compound; case; functional; remark; E_vac − E_CBM [eV]
InS; sheet, -1.5% uniaxial strain in its plane, at right angles to a shortest lattice vector; PBEsol; -; 4.7
ordered SnGePI₀.₅Br₀.₅; two-dimensional crystal; LDA; doubtful; 4.6
CrGaS2Br2; sheet; PBEsol+U; doubtful; 5.7
ordered Hf₀.₅Ti₀.₅S₃; two-dimensional crystal; rSCAN; doubtful; 5.2
GeBi2S2Te2; sheet, +3.2% uniaxial strain in its plane, at right angles to a shortest lattice vector, other dimensions held; r²SCAN; doubtful; 4.9
AlB₃N₂P₂; two-dimensional crystal, -1.5% equibiaxial in-plane strain; PBE; doubtful; 3.7
CdNi₂Cl₆; two-dimensional crystal; PBEsol+U; -; 4.4
Sn₃PbO₄; two-dimensional crystal, +1.6% in-plane uniaxial strain perpendicular to the shortest lattice vector; PBEsol; doubtful; 2.8
ordered InTe₀.₅Se₀.₅; two-dimensional crystal; PBE; doubtful; 4.2
MoSeTe; sheet; PBEsol; doubtful; 4.7
ordered Sn₀.₅Ge₀.₅S; two-dimensional crystal, -0.75% in-plane uniaxial strain perpendicular to the shortest lattice vector; HSE06@PBE; -; 3.6
BiSbTe₃; two-dimensional crystal, +1.5% equibiaxial in-plane strain; rSCAN; -; 4.5
La₂GeBr₂; two-dimensional crystal; r²SCAN; -; 4.2
ordered Sn₀.₅Ge₀.₅Bi₂Te₄; two-dimensional crystal, +3.6% equibiaxial in-plane strain; PBEsol; -; 4.8
AuBr (gold monobromide); two-dimensional crystal, +2% equibiaxial in-plane strain; r²SCAN; -; 3.1
GeSb₂Te₄ (GST124); two-dimensional crystal; PBE; doubtful; 4.8